Simulation summary

| Formula | Space group | System | Functional | Result | lab value |
|---|---|---|---|---|---|
| PdSn | Pnma | (100) surface, 6.1 Å film | r2SCAN meta-GGA | WF 4.3 eV | - |
| MnP-type PdSi | Pnma | (010) facet, slab thickness = 10.4 Å | PET-OMAD-S (machine-learned potential) | specific surface energy 1.5 J m-2 | - |
| Pt2STe | R3m | sheet, 2 layers | optB88-vdW | N(E) within ~0.2 eV of EF 0.530 states/eV per atom | - |
| hafnium zirconium titanium nitride HfZr4Ti2N7 | Cm | - | r2SCAN meta-GGA | N(E) within ~0.4 eV of EF 0.358 states/eV per atom | - |
| aluminum nitride AlN | - | (001) thin film, around 10 Å in thickness | PBE0@PBE | conduction band minimum below the vacuum level 0.9 eV | - |
| strontium calcium osmium hydride SrCaOsH6 | F-43m | Co-on-Os substitution, 1 out of 4 | DFT (PBEsol) | substitution energy 0.9 eV | - |
| quartz (SiO2) | P3_221 | (0001) facet, slab thickness = 5.5 Å | DFT (PBE) | conduction band minimum below the vacuum level 4.9 eV | SiO2 (amorphous): electron affinity = 0.9 eV (300 K, approximate) |
| titanium hafnium niobium carbide TiHf2NbC4 | C2/m | (010) facet, slab thickness = 6.4 Å | DFT (PBEsol) | specific surface energy 3.7 J m-2 | - |